clean Cu(111), (cyclopentadienyl)tris(dimethylamido)hafnium adsorbed on a full inhibitor layer of aniline (bound by aniline → C6H6N* + ½ H2; 5.4 per nm²), slab cell with a surface area of 1.48 nm²
functional: rev-vdW-DF2//r²SCAN+rVV10
remark: not checked against measurements
molecular adsorption energy (negative if bound): -0.53 eV

non-crystalline SiO$_{2}$ with 4.1 surface OH groups per square nanometer, ZrCl4 adsorbed on a full inhibitor layer of (dimethylamino)trimethylsilane (bound by SiMe3(NMe2) + H* → SiC3H9* + C2H7N; 2.8 per nm²), slab cell with a surface area of 1.45 nm²
functional: optB88-vdW//r²SCAN+rVV10
remark: not checked against measurements; one patch of a glass that a learned potential made; the slab has a lower form
molecular adsorption energy (negative if bound): -0.69 eV

non-crystalline Al$_{2}$O$_{3}$ with 7.2 surface OH groups per square nanometer, MoCl5 adsorbed on a full inhibitor layer of methanethiol (bound by MeSH + OH* → CH3S* + H2O; 4.5 per nm²), slab cell with a surface area of 1.11 nm²
functional: HSE06-D3(BJ)//r²SCAN+rVV10
remark: not checked against measurements; one patch of a glass that a learned potential made; the slab has a lower form
molecular adsorption energy (negative if bound): -1.67 eV

bare TiN(100) slab, H2 adsorbed on a full inhibitor layer of acetylacetone (enol) (bound by Hacac → C5H7O2* + ½ H2; 3.4 per nm²), slab cell with a surface area of 1.78 nm²
functional: r²SCAN+rVV10
remark: this method missed its lab check on layers' densities and losses
molecular adsorption energy (negative if bound): -0.23 eV

clean W(110), ethanol adsorbed, slab cell with a surface area of 1.13 nm²
functional: r²SCAN+rVV10
molecular adsorption energy (negative if bound): -1.14 eV

clean Ru(0001), HfCl4 adsorbed on a full inhibitor layer of diethyl disulfide (bound by Et2S2 → 2 C2H5S*; 2.5 per nm²), less one molecule per cell,, slab cell with a surface area of 1.57 nm²
functional: optB88-vdW//r²SCAN+rVV10
remark: not checked against measurements
molecular adsorption energy (negative if bound): -2.71 eV

clean Mo(110), MoOCl4 adsorbed on a full inhibitor layer of acetylacetone (enol) (bound by Hacac → C5H7O2* + ½ H2; 3.3 per nm²), slab cell with a surface area of 1.54 nm²
functional: optB88-vdW//r²SCAN+rVV10
remark: not checked against measurements; the adsorbed precursor is ionized, so this holds only at about one per cell
molecular adsorption energy (negative if bound): -1.93 eV

non-crystalline HfO$_{2}$ with 6.7 surface OH groups per square nanometer, tetrakis(dimethylamido)hafnium adsorbed on a full inhibitor layer of trichloro(propyl)silane (bound by Si(nPr)Cl3 + H* → SiC3H7Cl2* + HCl; 2.5 per nm²), slab cell with a surface area of 1.19 nm²
functional: ωB97M-V//r²SCAN+rVV10
remark: not checked against measurements; one patch of a glass that a learned potential made
molecular adsorption energy (negative if bound): -1.06 eV